First-principles data

[r2SCAN+rVV10] freestanding Hf0.5Zr0.5O2 membrane with (100) faces and 8 cation layers, derived from the polar oIII polymorph (Pca2_1), Ps along c, interleaved Hf and Zr atomic layers, double-sided H2O adsorption, 2 per side per 26 Å² cell (remark: not checked against measurements): distance between cation planes 1 and 2, counting from the positively polarised side = 2.647 Å, distance between cation planes 2 and 3, counting from the positively polarised side = 2.627 Å, distance between cation planes 3 and 4, counting from the positively polarised side = 2.626 Å, distance between cation planes 4 and 5, counting from the positively polarised side = 2.625 Å, distance between cation planes 5 and 6, counting from the positively polarised side = 2.626 Å, distance between cation planes 6 and 7, counting from the positively polarised side = 2.628 Å
[r2SCAN+rVV10] unsupported (111) nanosheet of 5 cation layers taken from the cubic P-43m polymorph of ZrO2, at -6% biaxial strain, bare, held to its symmetry (remark: not checked against measurements; keeps its phase only while its symmetry is held): distance between cation planes 1 and 2, counting from the positively polarised side = 3.184 Å, distance between cation planes 2 and 3, counting from the positively polarised side = 3.269 Å, distance between cation planes 3 and 4, counting from the positively polarised side = 3.262 Å, distance between cation planes 4 and 5, counting from the positively polarised side = 3.259 Å